{"formula": "K2Si4O9", "sg": "P-1, #2", "xc": "HSE06 hybrid DFT", "computed E_gap [eV]": 6.27}
{"formula": "tetragonal TlInTe2", "sg": "I4/mcm", "xc": "DD-RSH-CAM with spin-orbit coupling", "computed E_gap [eV]": 0.84, "experiment": "band gap = 0.86 eV (indirect)"}
{"formula": "MgVSi2O6", "sg": "C2/c", "xc": "HSE06 hybrid DFT", "computed E_gap [eV]": 3.10}
{"formula": "Na3BN2", "sg": "P2_1/c, #14", "xc": "r2SCAN meta-GGA", "computed E_gap [eV]": 2.20}
{"formula": "TlO2H", "sg": "Pmn2_1, #31", "xc": "DD-RSH-CAM with spin-orbit coupling", "computed E_gap [eV]": 1.66}
{"formula": "CuLaOSe", "sg": "P4/nmm, #129", "xc": "DD-r2SCANH with spin-orbit coupling", "computed E_gap [eV]": 2.80, "experiment": "band gap = 2.8 eV (direct)"}
{"formula": "La2Si2O7", "sg": "C2/m, #12", "xc": "HSE06 hybrid DFT", "computed E_gap [eV]": 6.25}
{"formula": "luzonite Ga3AlAs4", "sg": "P-43m", "xc": "DD-RSH-CAM with spin-orbit coupling", "computed E_gap [eV]": 1.69, "experiment": "Ga0.75Al0.25As (alloy, F-43m): band gap = 1.81 eV (film, 300 K, direct, reflectivity)"}